{"compound": "AgCuGa2O4", "space_group": "P-6m2, #187", "system": "at 4.5 gigapascals", "method": "DFT (PBEsol)", "frequency of the lowest Γ-point optical mode (negative values denote imaginary frequencies) [cm^-1]": 41.07}
{"compound": "InGa3Te2Se2", "space_group": "R3m", "system": "+1% biaxial strain in the (0001) plane", "method": "r2SCAN+D3(BJ)", "frequency of the lowest Γ-point optical mode (negative values denote imaginary frequencies) [cm^-1]": 18.42}
{"compound": "1T-titanium disulfide", "system": "sheared by +2.4% between the [1-100] and [11-20] axes", "method": "GFN1-xTB (tight binding)", "frequency of the lowest Γ-point optical mode (negative values denote imaginary frequencies) [cm^-1]": 219.3}
{"compound": "GaAl2N3", "space_group": "P4/nmm, #129", "system": "+1.2% (110) biaxial strain", "method": "r2SCAN meta-GGA", "frequency of the lowest Γ-point optical mode (negative values denote imaginary frequencies) [cm^-1]": 146.1, "direction-averaged lattice contribution to the thermal conductivity at 300 K [W/(m K)]": 17.58, "in-plane (⊥ c) lattice thermal conductivity at 300 K [W/(m K)]": 20.07, "κph ∥ c at 300 K [W/(m K)]": 12.60, "mean phonon thermal conductivity κph at 300 K, excluding phonon-isotope scattering [W/(m K)]": 17.66}
{"compound": "thortveitite (Sc2Si2O7)", "space_group": "C2/m", "system": "at 12 GPa", "method": "DFT (PBEsol)", "frequency of the lowest Γ-point optical mode (negative values denote imaginary frequencies) [cm^-1]": 116.5}
{"compound": "high-temperature Ru2Ge3", "system": "at 12 gigapascals", "method": "DFT (PBEsol)", "frequency of the lowest Γ-point optical mode (negative values denote imaginary frequencies) [cm^-1]": 10.27}
{"compound": "Ga2AlP2As", "space_group": "P-3m1, #164", "system": "lattice fixed to that of In2AlP2As", "method": "HSE06 hybrid DFT", "frequency of the lowest Γ-point optical mode (negative values denote imaginary frequencies) [cm^-1]": -85.44}
{"compound": "Y3TiO", "space_group": "Pm-3m, #221", "method": "SevenNet-l3i5 (machine-learned potential)", "frequency of the lowest Γ-point optical mode (negative values denote imaginary frequencies) [cm^-1]": 105.5}
{"compound": "CoSnSi", "space_group": "P2_1/m, #11", "method": "r2SCAN meta-GGA", "frequency of the lowest Γ-point optical mode (negative values denote imaginary frequencies) [cm^-1]": 105.8}
{"compound": "Ir3Ga2Al", "space_group": "P4/mmm, #123", "method": "r2SCAN meta-GGA", "frequency of the lowest Γ-point optical mode (negative values denote imaginary frequencies) [cm^-1]": 69.77}
{"compound": "ordered KSe0.5S0.5", "space_group": "P6_3mc, #186", "system": "+4.5% (0001) biaxial strain, out-of-plane dimension fixed", "method": "r2SCAN meta-GGA", "frequency of the lowest Γ-point optical mode (negative values denote imaginary frequencies) [cm^-1]": 36.98, "direction-averaged optical dielectric constant": 3.244, "long-wavelength index of refraction (isotropic average)": 1.801}
{"compound": "ordered CdGe0.5Si0.5As2", "space_group": "I-42m, #121", "method": "r2SCAN meta-GGA", "frequency of the lowest Γ-point optical mode (negative values denote imaginary frequencies) [cm^-1]": 49.06}
{"compound": "CdBi3N", "space_group": "Pm-3m, #221", "method": "DFT (PBEsol)", "frequency of the lowest Γ-point optical mode (negative values denote imaginary frequencies) [cm^-1]": -119.6}
{"compound": "CrCo2Zn", "space_group": "Fm-3m, #225", "method": "PET-OMat-S (machine-learned potential)", "frequency of the lowest Γ-point optical mode (negative values denote imaginary frequencies) [cm^-1]": 181.9}
{"compound": "Rb2TiCl4Br2", "space_group": "I4/mmm", "method": "DFT (PBEsol)", "frequency of the lowest Γ-point optical mode (negative values denote imaginary frequencies) [cm^-1]": 19.62, "direction-averaged optical dielectric constant": 3.698, "long-wavelength index of refraction (isotropic average)": 1.923}
{"compound": "Pb2CdS3", "space_group": "Immm, #71", "system": "+3% (001) biaxial strain", "method": "r2SCAN meta-GGA", "frequency of the lowest Γ-point optical mode (negative values denote imaginary frequencies) [cm^-1]": -80.44, "direction-averaged optical dielectric constant": 11.33, "long-wavelength index of refraction (isotropic average)": 3.365}
{"compound": "Na2TiO3", "space_group": "C2/c, #15", "method": "r2SCAN+D3(BJ)", "frequency of the lowest Γ-point optical mode (negative values denote imaginary frequencies) [cm^-1]": 153.7, "direction-averaged optical dielectric constant": 3.072, "long-wavelength index of refraction (isotropic average)": 1.753}
{"compound": "Sc3Bi2Se", "space_group": "Immm, #71", "method": "HSEsol", "frequency of the lowest Γ-point optical mode (negative values denote imaginary frequencies) [cm^-1]": 50.61}
{"compound": "tetragonal silicon disulfide", "space_group": "I-42d, #122", "system": "uniaxial [100] strain of -0.5%", "method": "PET-OMat-S (machine-learned potential)", "frequency of the lowest Γ-point optical mode (negative values denote imaginary frequencies) [cm^-1]": 108.6}
{"compound": "PdNi2AgCu2", "space_group": "Cmmm, #65", "method": "r2SCAN meta-GGA", "frequency of the lowest Γ-point optical mode (negative values denote imaginary frequencies) [cm^-1]": -62.67}
{"compound": "BaAuSeF", "space_group": "P4/nmm, #129", "method": "SG4", "frequency of the lowest Γ-point optical mode (negative values denote imaginary frequencies) [cm^-1]": -51.64}
{"compound": "AlHfBi", "space_group": "P4/nmm, #129", "method": "HSE06 hybrid DFT", "frequency of the lowest Γ-point optical mode (negative values denote imaginary frequencies) [cm^-1]": 48.13}
{"compound": "ZrCrN", "space_group": "P4/nmm, #129", "method": "MACE-MPA-0 (machine-learned potential)", "frequency of the lowest Γ-point optical mode (negative values denote imaginary frequencies) [cm^-1]": 122.5}
{"compound": "MoAu3", "space_group": "Pmmn", "method": "EAM (force field)", "frequency of the lowest Γ-point optical mode (negative values denote imaginary frequencies) [cm^-1]": 48.88}